zinc-blende indium(III) nitride was studied in PET-OMAD-S (machine-learned potential), where its G_Hill equals 51.63 GPa, its E_VRH equals 136.8 GPa, its C11 equals 169.7 GPa, its C12 equals 110.9 GPa, its C44 equals 75.23 GPa and its Poisson's ratio (Voigt–Reuss–Hill average) equals 0.325.

HfN₃Zr₂ (space group I4/mmm, no. 139) was studied in PET-MAD-S 1.6 (machine-learned potential), where its G_Hill equals 134.3 GPa, its E_VRH equals 333.0 GPa, its C11 equals 382.5 GPa, its C12 equals 183.6 GPa, its C13 equals 78.89 GPa and its C33 equals 473.2 GPa.